DFT results

At the r²SCAN level, orthorhombic ReSnS<sub>4</sub> (Imma) (remark: doubtful: it includes the strain energy of another functional's geometry) shows a formation energy of -0.40 eV per atom. At the PET-OMat-S (machine-learned potential) level, Al4GeSiS10 (Pmn21) shows a volume of 21.9 Å³ per atom. At the GGA-PBE level, rhombohedral Al<sub>4</sub>Sc<sub>3</sub>YN<sub>8</sub> (R-3m) shows a formation energy of -1.41 eV per atom. According to MACE-MPA-0 (machine-learned potential), cubic Ge<sub>3</sub>N<sub>4</sub> (germanium nitride) (I-43d) has a shear modulus (Hill average) of 90.07 GPa, a Young's modulus (Hill average) of 231.7 GPa, an elastic constant C11 of 253.1 GPa, an elastic constant C12 of 144.0 GPa, an elastic constant C44 of 126.0 GPa and a Poisson's ratio (Hill average) of 0.286. As measured, Ge3N4 (γ, spinel, Fd-3m) has a shear modulus of 141 GPa (nanoindentation).